Calculated properties

With HISS+SOC, we obtain for a (010)-oriented surface of BaPbHgO<sub>2</sub>Br<sub>2</sub> [Cm] (d<sub>slab</sub> = 4.1 Å) a calculated band gap of 4.5 eV.
With r2SCAN, we obtain for Mg<sub>2</sub>Pt<sub>4</sub>Pd<sub>2</sub>B [I4/mmm] a calculated band gap of 0.0 eV.
Calculations on a (010)-oriented surface of Cd<sub>3</sub>S<sub>2</sub>Se [Cc] (d<sub>slab</sub> = 3.6 Å) with HSEsol yield a calculated band gap of 2.8 eV.
With HSE06, we obtain for cadmium selenide [C2] (remark: doubtful) a calculated band gap of 0.8 eV. In the lab, CdSe (P63mc) shows a band gap of 1.7 eV (300 K).
With LDA, we obtain for Ge2SnF8 [C2/m] a calculated band gap of 3.2 eV.
With HSE06@PBE, we obtain for the (11-20) surface of InAlSb2 [R3m] (6.7 Å film) a calculated band gap of 0.7 eV.
Calculations on CsRbH2Cl4 [I422] with PBEsol yield a calculated band gap of 5.4 eV.
Calculations on a (100)-oriented surface of VGeSb [P4/nmm] (d<sub>slab</sub> = 3.6 Å) with PBEsol+DMFT yield a calculated band gap of 0.0 eV.
With r²SCAN+rVV10, we obtain for Ag<sub>2</sub>HgSiOTe<sub>3</sub> [Cm] a calculated band gap of 0.6 eV.
With EV93, we obtain for L12 Pu<sub>3</sub>Ga (remark: not the ground state) a calculated band gap of 0.0 eV.
Calculations on a (110)-oriented surface of TaNb<sub>2</sub>Al [P4/mmm] (d<sub>slab</sub> = 11.9 Å) with rev-vdW-DF2 yield a calculated band gap of 0.0 eV.
Calculations on the (110) surface of Fe4ZnGa [C2/m] (14.0 Å film) with HSE06 yield a calculated band gap of 0.0 eV.